Computed values

| Compound | Space group | Case | Functional | Result |
|---|---|---|---|---|
| monoclinic ordered Sn$_{0.5}$Si$_{0.5}$O$_{2}$ | P2 | - | MACE-MPA-0+D3(BJ) (machine-learned potential) | lowest ω$_{opt}$(Γ) (< 0 if imaginary) 59.42 1/cm |
| CsBa2PI2 | P-6m2 | +3.38% shear strain between [0001] and [11-20] | optB86b-vdW | hole conductivity effective mass (directional harmonic mean) 2.205 m_e |